DFT results

ordered InBr<sub>0.25</sub>Cl<sub>0.25</sub>I<sub>0.5</sub> [No. 8] was studied in GGA-PBE (remark: doubtful), where its hole conductivity effective mass (directional harmonic mean) equals 0.271 m_e.
Within GGA-PBE, rorisite (CaFCl) [No. 129] (remark: doubtful) is found to have a hole conductivity effective mass (directional harmonic mean) of 6.983 m_e.
cubic antiperovskite Ca<sub>3</sub>NBi was studied in GGA-PBEsol, where its hole conductivity effective mass (directional harmonic mean) equals 0.113 m_e, its modulus of rigidity (Hill average) equals 50.73 GPa, its polycrystalline Young's modulus (Hill) equals 118.3 GPa, its elastic constant C<sub>11</sub> equals 125.5 GPa, its elastic constant C<sub>12</sub> equals 25.91 GPa and its elastic constant C<sub>44</sub> equals 51.35 GPa.
Within DFT-LDA, ordered LiBr<sub>0.25</sub>Cl<sub>0.75</sub> [No. 221] is found to have a hole conductivity effective mass (directional harmonic mean) of 1.117 m_e, a modulus of rigidity (Hill average) of 25.39 GPa, a polycrystalline Young's modulus (Hill) of 62.45 GPa, a mixing enthalpy with respect to Fm-3m LiCl and Fm-3m LiBr of 13.22 meV/atom, a ν (Hill average) of 0.230 and a longitudinal sound velocity v<sub>l</sub> (polycrystalline) of 5.154 km/s.
MgIn<sub>2</sub>Se<sub>4</sub> (magnesium indium selenide) [No. 166] was studied in PBEsol+D3 (remark: doubtful: the gap is so narrow that the bands may be inverted), where its hole conductivity effective mass (directional harmonic mean) equals 1.395 m_e.
Within PBE+D3, Cd8Zn4SeS7Te4 [P1] is found to have a hole conductivity effective mass (directional harmonic mean) of 0.289 m_e.
Within DFT-LDA, a two-dimensional structure of ordered W<sub>0.5</sub>Mo<sub>0.5</sub>STe [No. 8] (1-layer-thick film) is found to have a hole conductivity effective mass (directional harmonic mean) of 6.113 m_e.
Within r²SCAN, a two-dimensional structure of SiAs (silicon arsenide) is found to have a hole conductivity effective mass (directional harmonic mean) of 0.437 m_e.
Within GGA-PBE, Ca<sub>2</sub>OsH<sub>6</sub> [No. 225] (remark: doubtful) is found to have a hole conductivity effective mass (directional harmonic mean) of 6.467 m_e.
ordered Zn<sub>0.875</sub>Cd<sub>0.125</sub>S<sub>0.25</sub>Se<sub>0.25</sub>Te<sub>0.5</sub> [No. 6] was studied in GGA-PBEsol, where its hole conductivity effective mass (directional harmonic mean) equals 0.189 m_e and its mixing enthalpy with respect to R3m Cd<sub>4</sub>SSeTe<sub>2</sub> and R3m Zn<sub>4</sub>SSeTe<sub>2</sub> equals 7.196 meV/atom.
A two-dimensional structure of BiSbS<sub>2</sub>I<sub>2</sub> [No. 31] (1-layer-thick film) was studied in PBE+D3(BJ), where its hole conductivity effective mass (directional harmonic mean) equals 0.948 m_e.
In<sub>2</sub>AlPAs<sub>2</sub> [No. 44] was studied in SCAN, where its hole conductivity effective mass (directional harmonic mean) equals 0.156 m_e.
A two-dimensional structure of Hf<sub>3</sub>S<sub>5</sub>Se [No. 146] (N = 3 layers) was studied in GGA-PBEsol, where its hole conductivity effective mass (directional harmonic mean) equals 0.242 m_e.
Within BLYP, MgCdZnO<sub>3</sub> [No. 11] is found to have a hole conductivity effective mass (directional harmonic mean) of 0.914 m_e.
ordered W<sub>0.5</sub>Mo<sub>0.5</sub>Se<sub>0.25</sub>S<sub>0.25</sub>Te<sub>1.5</sub> [No. 6] was studied in DFT-LDA, where its hole conductivity effective mass (directional harmonic mean) equals 2.292 m_e.
Within vdW-DF-C09, a two-dimensional structure of ordered InSe<sub>0.5</sub>S<sub>0.5</sub> [No. 156] (1-layer-thick film) is found to have a hole conductivity effective mass (directional harmonic mean) of 3.625 m_e.
Na3AgSb4Se7S [Cm] was studied in r²SCAN+D3(BJ), where its hole conductivity effective mass (directional harmonic mean) equals 0.537 m_e.
Within PBE+D3(BJ), Sb2Se3 [Pnma] is found to have a hole conductivity effective mass (directional harmonic mean) of 0.422 m_e.
A two-dimensional structure of rhombohedral molybdenum disulfide (N = 3 layers) was studied in PBE+D3(BJ), where its hole conductivity effective mass (directional harmonic mean) equals 0.747 m_e.
Within rev-vdW-DF2, a sheet of Ge2SeTe [P21/m] (1 layer) is found to have a hole conductivity effective mass (directional harmonic mean) of 0.119 m_e.
ordered CdGe<sub>0.5</sub>Si<sub>0.5</sub>O<sub>3</sub> [No. 146] was studied in GGA-PBE (remark: doubtful), where its hole conductivity effective mass (directional harmonic mean) equals 2.399 m_e.
Within PBE+D3(BJ), K<sub>3</sub>NaTeSO<sub>8</sub> [No. 156] (remark: doubtful) is found to have a hole conductivity effective mass (directional harmonic mean) of 5.377 m_e.
Be2Zn2Se3Te [Pmm2] was studied in PBE+D3(BJ) (remark: doubtful), where its hole conductivity effective mass (directional harmonic mean) equals 0.457 m_e.
ZnIn<sub>2</sub>Te<sub>4</sub> (zinc indium telluride) [No. 121] was studied in PBE+D3(BJ), where its hole conductivity effective mass (directional harmonic mean) equals 0.164 m_e.